First-principles data

| Formula | Symmetry | Theory | Result |
|---|---|---|---|
| ScHfZn<sub>4</sub> | P4/mmm | HSE06 | near-Fermi-level density of states (DOS, window half-width ≈ 0.2 eV) 0.423 states/eV per atom |
| LuTi2InC | P4/mmm | SOGGA | near-Fermi-level density of states (DOS, window half-width ≈ 0.2 eV) 0.704 states/eV per atom; isotropic shear modulus μ (Hill approximation) 96.89 GPa; Hill Young's modulus E<sub>H</sub> 233.9 GPa; c<sub>11</sub> 288.8 GPa; c<sub>12</sub> 82.54 GPa; c<sub>13</sub> 42.85 GPa |